{"compound": "gas-phase dissociative ionization e⁻ + SiCl2(PMe3) → SiCl2 + PMe3⁺ + 2 e⁻", "method": "ωB97M-V//ωB97X-D3(BJ)", "remark": "not checked against measurements", "0 K thermochemical limit for the reaction [eV]": 8.82}
{"compound": "gaseous GaMe2(CF3)", "system": "name: dimethyl(trifluoromethyl)gallium", "method": "ωB97X-D3(BJ)", "zero point energy (ZPE) [eV]": 2.320}
{"compound": "the gas-phase dissociation ScH2(NH2) → ScH(NH2) + H", "method": "r²SCAN-D4//ωB97X-D3(BJ)", "remark": "not checked against measurements", "bond dissociation energy D_0 [eV]": 3.06}
{"compound": "clean Cu(111) surface", "system": "reaction SiMe3Cl → C3H8ClSi* + H* (by C-H scission; SiMe3Cl = chlorotrimethylsilane), 0.88 nm² cell", "method": "r²SCAN+rVV10", "C–H separation at the saddle point for the bond that breaks [Å]": 1.70, "lower bound on ν_imag of the transition state [1/cm]": 1021}
{"compound": "OH-terminated amorphous HfO2 (6.7 OH nm⁻²)", "system": "pentakis(dimethylamido)tantalum adsorbed, 1.19 nm² cell", "method": "optB88-vdW//r²SCAN+rVV10", "remark": "not checked against measurements; a lower, reacted state exists; one patch of a glass that a learned potential made", "adsorption energy for molecular (undissociated) adsorption, negative if favourable [eV]": -1.41}
{"compound": "a free-standing (110) film of 8 cation layers cut from polar orthorhombic (Pca21) ZrO2", "system": "polar axis c, 1×2 cell, bare", "method": "PBEsol on r²SCAN+rVV10 geometries", "remark": "not checked against measurements", "surface formation energy (mean of both faces) [J m-2]": 1.53, "energy with respect to the bulk monoclinic (P21/c) phase [meV per cation]": 494.8, "bulk energy of the parent phase with respect to monoclinic P21/c bulk [meV per cation]": 52.3, "absolute value of the vacuum-level discontinuity across the film [eV]": 0.00}
{"compound": "Al substituting for Co at the Σ3 (112)[1-10] symmetric tilt grain boundary in fluorite CoSi2", "system": "0.96 solute atoms per nm²", "method": "DFT-PBEsol", "remark": "not checked against measurements", "segregation energy from the same sort of site in bulk CoSi2 (negative if bound) at the most stable site [eV]": -0.63}
{"compound": "O_i in a-In-Ga-Zn-O (In:Ga:Zn = 2:1:2)", "system": "at a site where it rests at charge 0 as a peroxide ion, with O bonded to Ga at 2.05 Å, In at 2.24 Å, and O bonded to Ga at 1.91 Å, In at 2.21 Å", "method": "DD-PBE0", "remark": "a learned potential made the glass; not checked against measurements, and a related check on crystals missed; a single hole may be bound too weakly; one site in one model", "effective Hubbard correlation energy U of the defect [eV]": -0.47}